{"formula": "Y2PTe", "sg": "R-3m", "case": "neutral tellurium vacancy, 28-atom host supercell, chemical potentials taken from the elemental phases", "xc": "r²SCAN+SOC", "remark": "doubtful: it includes the strain energy of another functional's geometry", "formation energy [eV]": 3.95}
{"formula": "ordered Mg0.5Cd0.5S0.5Se0.5", "sg": "Pm", "case": "neutral selenium vacancy (next to 3 Cd and 1 Mg), 32-atom host supercell, chemical potentials taken from the elemental phases", "xc": "vdW-DF-cx", "remark": "doubtful: it includes the strain energy of another functional's geometry", "formation energy [eV]": 2.82}
{"formula": "Sn4Ge2S3Te3", "sg": "Pm", "case": "neutral hydrogen interstitial, 24-atom host supercell, chemical potentials taken from the elemental phases", "xc": "r²SCAN+SOC", "remark": "doubtful: it includes the strain energy of another functional's geometry", "formation energy [eV]": 1.39}
{"formula": "V3P", "sg": "Pm-3n", "case": "neutral vanadium vacancy, supercell of 32 atoms, under vanadium-rich conditions", "xc": "PBEsol", "formation energy [eV]": 2.51}